When Ge2SiO6 [C2/c] is calculated with HSE06 hybrid DFT, the calculated minimum direct energy gap is 6.12 eV.

When the (001) surface of MgNiSi2 [P21/m] (slab: large) is calculated with BEEF-vdW, on RPBE's structures, the E_ads(H) from BEEF-vdW is -0.51 eV.

We ran r2SCAN+U with 4 eV on Co on Sr2CoSi2O7 [P-421m] (face: (1 0 1), u: Co 4) and found that its O₂ evolution overvoltage is 0.95 V, its Gibbs free energy change for converting adsorbed OH to adsorbed O is 2.18 eV and its Gibbs free energy of OH adsorption is 1.17 eV.

When Li2CdSiTe4 [I-42m] is calculated with r2SCAN+rVV10, the magnetic moment per atom is 0.00 μ_B/atom.

We ran r2SCAN meta-GGA on cubic CdO (cadmium oxide) [No. 225] and found that its bulk modulus B0 is 149 GPa. Experimentally, CdO (Fm-3m) has a bulk modulus of 140 GPa.

We ran r2SCAN, against HSE06's band edges on P-site B in monoclinic Be₂Si₂AsP₃ [No. 5] and found that its acceptor charge transition level referenced to the VBM is 0.77 eV and its distance of the deepest charge transition level from the closer band edge is 0.77 eV.

When α-CsCl [Pm-3m] (no spin) is calculated with r2SCAN meta-GGA, the mass per unit volume is 3.94 g/cm3 and the cohesive energy per atom is 3.23 eV/atom. Experiment gives CsCl (Pm-3m) a density of 4 g/cm³ and a cohesive energy of 154 kcal/mol (298 K).

We ran r2SCAN meta-GGA on triclinic Zr₃SnO₈ [No. 1] and found that its ε(0) is 19.4.

We ran r2SCAN meta-GGA on a neutral S vacancy defect in tetragonal HgBeS₂ [No. 122] and found that its change in total cell magnetization due to one vacancy is 0.00 Bohr magnetons.

When cubic Li₂MgSi [No. 215] is calculated with HSE06 hybrid DFT, the calculated band gap is 0.51 eV.

When monoclinic Ag₂HgGeSeS₃(0 1 0) surface [No. 8] is calculated with RPBE (remark: relaxed again to a volume 11% larger than its try's), the DFT (RPBE) adsorption energy for H* is 0.44 eV.

We ran r2SCAN meta-GGA on orthorhombic CuCd₆ [No. 63] and found that its surface energy of the most stable facet and termination is 0.52 J/m^2 and its WF of the most easily formed facet in its most stable termination is 3.95 eV.

When cubic CoZn₄ [No. 198] is calculated with r2SCAN+rVV10, the mass per unit volume is 8.25 g/cm3, the formation energy with respect to competing phases is 71 meV atom⁻¹, the cohesive energy per atom is 2.34 eV/atom and the N(EF) is 0.46 per eV per atom.

We ran r2SCAN+rVV10 on orthorhombic Ba₂SiS₄ (barium thiosilicate) [No. 62] and found that its E_form is -1.92 eV/atom.

When Tl2PbZrSe4 [C2/c] is calculated with r2SCAN+rVV10, the E_form is -0.96 eV/atom.

We ran r2SCAN meta-GGA on orthorhombic ordered Hf₂.₅Zr₂.₅Ga₃(1 0 0) surface [No. 38] and found that its r2SCAN-calculated energy of nondissociative adsorption of H₂ is -0.35 eV.

When tetragonal SrMg₂Ag₄ [No. 139] is calculated with r2SCAN+rVV10, the calculated band gap is 0.00 eV.

We ran r2SCAN+rVV10 on rosiaite-type calcium metaantimonate and found that its magnetic moment per atom is 0.00 μ_B/atom.

We ran r2SCANh on tetragonal TiBe₈Sn₇As₁₆ [No. 82] and found that its magnetic moment per atom is 0.00 μ_B/atom.

When rhombohedral Zr₃Ru₄In [No. 166] is calculated with r2SCAN meta-GGA, the E_form is -0.63 eV/atom.

We ran r2SCAN+U+rVV10 on rhombohedral PbNi(BO₃)₂ [No. 148] and found that its average volume per atom is 9.9 Å^3/atom.

When orthorhombic Y₄PtSe₃ [No. 63] is calculated with optB86b-vdW, the magnetic moment per atom is 0.00 μ_B/atom.

We ran HSE06 hybrid DFT on orthorhombic Cd₃BeS₄ [No. 31] and found that its calculated band gap is 2.79 eV.

When monoclinic WRu₃Si₂ [No. 11] is calculated with r2SCAN meta-GGA, the average volume per atom is 13.6 Å^3/atom.